According to EAM (force field), ZrCo₂Ni₄ (No. 139) has a Hill shear modulus of 51.04 GPa, a polycrystalline Young's modulus (Hill) of 138.7 GPa, a single-crystal elastic constant C11 of 224.8 GPa, a single-crystal elastic constant C12 of 170.7 GPa, a single-crystal elastic constant C13 of 97.43 GPa and a single-crystal elastic constant C33 of 294.3 GPa. According to PET-OMat-S (machine-learned potential), Fe8Co2Si (C2/m) has a Hill shear modulus of 82.49 GPa, a polycrystalline Young's modulus (Hill) of 211.4 GPa, a Hill-averaged Poisson ratio of 0.281, a longitudinal sound velocity vl (polycrystalline) of 5.861 km/s, a transverse elastic wave velocity in the polycrystal of 3.233 km/s and a θD from the mean sound velocity of 477.5 K. At the PET-OMat-S (machine-learned potential) level, Cd₃ZnSe₃Te (No. 8) shows a Hill shear modulus of 16.15 GPa, a polycrystalline Young's modulus (Hill) of 43.07 GPa, a Hill-averaged Poisson ratio of 0.333, a longitudinal sound velocity vl (polycrystalline) of 3.477 km/s, a transverse elastic wave velocity in the polycrystal of 1.738 km/s and a θD from the mean sound velocity of 187.3 K. According to PBEsol, K2BaCd2Te4 (C2/m) has a Hill shear modulus of 5.31 GPa, a polycrystalline Young's modulus (Hill) of 13.71 GPa, a Hill-averaged Poisson ratio of 0.291, a longitudinal sound velocity vl (polycrystalline) of 1.955 km/s and a transverse elastic wave velocity in the polycrystal of 1.060 km/s. At the PET-OMat-S (machine-learned potential) level, MgScRuIrZn2 (P1) shows a Hill shear modulus of 49.30 GPa, a polycrystalline Young's modulus (Hill) of 130.3 GPa, a highest Γ-point phonon frequency of the simulation cell of 323.5 cm-1, a mixing energy relative to Mg₂RuIrZn₂ and Sc₂RuIrZn₂ in the Amm2 structure of -11.61 meV atom⁻¹, a Hill-averaged Poisson ratio of 0.321 and a longitudinal sound velocity vl (polycrystalline) of 4.630 km/s. At the PET-MAD-S 1.6 (machine-learned potential) level, rocksalt lutetium monoselenide shows a Hill shear modulus of 33.00 GPa, a polycrystalline Young's modulus (Hill) of 87.82 GPa, a single-crystal elastic constant C11 of 213.2 GPa, a single-crystal elastic constant C12 of 23.12 GPa, a single-crystal elastic constant C44 of 13.16 GPa and a Hill-averaged Poisson ratio of 0.331. According to PET-OMat-S (machine-learned potential), AuCu2Sn4 (R-3m) has a Hill shear modulus of 20.37 GPa, a polycrystalline Young's modulus (Hill) of 55.62 GPa, a single-crystal elastic constant C11 of 94.59 GPa, a single-crystal elastic constant C12 of 64.02 GPa, a single-crystal elastic constant C13 of 48.18 GPa and a single-crystal elastic constant C33 of 110.1 GPa. At the EAM (force field) level, Ag3Pt2Cu3 (C2/m) shows a Hill shear modulus of 48.48 GPa, a polycrystalline Young's modulus (Hill) of 130.6 GPa, a highest Γ-point phonon frequency of the simulation cell of 233.7 cm-1, a mixing energy relative to Pt₅Cu₃ and Ag₅Cu₃ in the R-3m structure of 173.3 meV atom⁻¹, a Hill-averaged Poisson ratio of 0.347 and a longitudinal sound velocity vl (polycrystalline) of 3.978 km/s. At the PET-OMat-S (machine-learned potential) level, Sr₂Pd₄BiSb (No. 15) shows a Hill shear modulus of 17.20 GPa, a polycrystalline Young's modulus (Hill) of 45.36 GPa, a highest Γ-point phonon frequency of the simulation cell of 179.5 cm-1, a mixing energy relative to SrPd₂Bi and SrPd₂Sb in the Pmmn structure of -0.350 meV atom⁻¹, a Hill-averaged Poisson ratio of 0.319 and a longitudinal sound velocity vl (polycrystalline) of 2.872 km/s. At the SevenNet-l3i5 (machine-learned potential) level, TiV3N4 (Pm-3m) shows a Hill shear modulus of 55.90 GPa, a polycrystalline Young's modulus (Hill) of 157.0 GPa, a highest Γ-point phonon frequency of the simulation cell of 452.2 cm-1, a Hill-averaged Poisson ratio of 0.404, a longitudinal sound velocity vl (polycrystalline) of 7.670 km/s and a transverse elastic wave velocity in the polycrystal of 3.075 km/s. At the MACE-MPA-0 (machine-learned potential) level, Sc₄Pt₂AuAg (No. 166) shows a Hill shear modulus of 35.47 GPa, a polycrystalline Young's modulus (Hill) of 95.22 GPa, a single-crystal elastic constant C11 of 153.5 GPa, a single-crystal elastic constant C12 of 79.00 GPa, a single-crystal elastic constant C13 of 72.47 GPa and a single-crystal elastic constant C33 of 149.8 GPa. At the MACE-MPA-0 (machine-learned potential) level, LiZrCu₂Au₂ (No. 44) shows a Hill shear modulus of 35.45 GPa, a polycrystalline Young's modulus (Hill) of 96.21 GPa, a highest Γ-point phonon frequency of the simulation cell of 307.4 cm-1, a Hill-averaged Poisson ratio of 0.357, a longitudinal sound velocity vl (polycrystalline) of 3.923 km/s and a transverse elastic wave velocity in the polycrystal of 1.851 km/s. According to HSE06, copper aluminum ditelluride (No. 122) has a Hill shear modulus of 25.85 GPa, a polycrystalline Young's modulus (Hill) of 66.81 GPa, a single-crystal elastic constant C11 of 73.67 GPa, a single-crystal elastic constant C12 of 39.26 GPa, a single-crystal elastic constant C13 of 44.29 GPa and a single-crystal elastic constant C33 of 81.40 GPa. According to MACE-MPA-0 (machine-learned potential), RuCoNi₂ (No. 187) has a Hill shear modulus of 109.7 GPa, a polycrystalline Young's modulus (Hill) of 282.5 GPa, a single-crystal elastic constant C11 of 388.8 GPa, a single-crystal elastic constant C12 of 184.9 GPa, a single-crystal elastic constant C13 of 107.1 GPa and a single-crystal elastic constant C33 of 425.6 GPa. At the HSE06 level, Sr₃Al₂SnO₉ (No. 164) shows a Hill shear modulus of 85.76 GPa, a polycrystalline Young's modulus (Hill) of 219.1 GPa, a single-crystal elastic constant C11 of 278.8 GPa, a single-crystal elastic constant C12 of 109.3 GPa, a single-crystal elastic constant C13 of 104.5 GPa and a single-crystal elastic constant C33 of 282.4 GPa. According to MACE-MPA-0 (machine-learned potential), Mg₂Hg₆SeSTe₆ (No. 6) has a Hill shear modulus of 14.25 GPa, a polycrystalline Young's modulus (Hill) of 37.67 GPa, a highest Γ-point phonon frequency of the simulation cell of 237.6 cm-1, a mixing energy relative to MgHg₃SeTe₃ and MgHg₃STe₃ in the R3m structure of -2.499 meV atom⁻¹, a Hill-averaged Poisson ratio of 0.322 and a longitudinal sound velocity vl (polycrystalline) of 2.898 km/s.